Simulation summary

* hydroxylated wurtzite ZnO(0001) surface with 5.6 OH per nm² in bridge sites, surface Zn atom (bonded to 3 O, and to O of the adsorbate; 1.4 Å below the adsorbate-free surface's top heavy atom; one of 3 alike) beside the adsorbed product of the step OH* + MeSO3H → O3SMe* + H2O, 0.92 nm⁻² coverage: r²SCAN ΔSCF on r²SCAN+rVV10 geometries (remark: its lab check passed, but had no case like this; the slab has an unscreened polarization field; the slab's own field lowers the top's lines by roughly 0.2 eV against the substrate's; its calibration, in a metal, may not carry over; the product may have lower forms) core-level Zn 2p3/2 binding energy (from the vacuum level of the adsorbate-free surface, calibrated to one measured line) 1024.74 eV